Calculated properties

PET-OMat-S (machine-learned potential) predicts that ScHf4Ti (space group Amm2) ((100) plane strained biaxially by -2.4%) has an energy relative to the unstrained structure of 17.01 meV per atom and an average in-plane stress (tensile positive) of -5.364 GPa. r2SCAN+rVV10 predicts that Sn2S3 (space group P-3m1) has a lowest ω_opt(Γ) (< 0 if imaginary) of -41.99 1/cm. PET-OMAD-S (machine-learned potential) gives Pb5Si3 (space group Cm) a formation energy per atom of 0.43 eV per atom. DFT-PBEsol predicts that HfPtPdAu (space group I-4m2) has a DOS within ~0.2 eV of E_F of 0.284 states/eV per atom, a mean Fermi speed of 6.653 10⁵ m/s, an isotropic shear modulus μ (Hill approximation) of 87.28 GPa, an E_Hill of 230.4 GPa, an elastic stiffness coefficient c11 of 283.9 GPa and an elastic stiffness coefficient c12 of 179.0 GPa. SevenNet-l3i5 (machine-learned potential) predicts that YPtSn (space group P6_3mc) has an elastic stiffness coefficient c44 of 36.03 GPa, a ν (Hill average) of 0.345, a longitudinal wave velocity of the polycrystalline aggregate of 3.687 km s⁻¹, a shear sound speed (polycrystalline) of 1.796 km s⁻¹ and a θ_D from elastic constants of 212.6 K. r2SCAN+D3(BJ) gives Bi2Sb2SSeTe4 (space group Cm) (uniaxially strained by +1% along [001]) a lowest ω_opt(Γ) (< 0 if imaginary) of 35.34 1/cm. DFT (r2SCAN) gives Hf6Nb2VIn3 (space group Cmmm) (remark: doubtful; without LO-TO splitting) a top zone-centre optical mode of 197 1/cm. DFT (r2SCAN) predicts that ZnHg4Se4Te (space group I-4m2) has a formation energy per atom of -0.34 eV per atom.